| Crystal | Space group | Method | Remark | Energy of mixing from HgZn2Se3 and HgCd2Se3 in the Cc structure [meV/atom] |
|---|---|---|---|---|
| Hg2ZnCd3Se6 | P1 | DFT-LDA | doubtful: it includes the strain energy of another functional's geometry | 3.540 |
| CdZn₃Hg₂Se₆ | No. 1 | r²SCAN+SOC | doubtful: it includes the strain energy of another functional's geometry | 5.309 |